Computed values

formula	system	method	remark	switching barrier [meV per formula unit]
wz-AlN with a cation-site Sc concentration of 41.7%	(0001) film under -3% biaxial strain, one quasirandom Al28Sc20N48 supercell, lowest of the unconstrained polarization-reversal paths found, 48 f.u. reversed	r²SCAN	not checked against measurements	62.3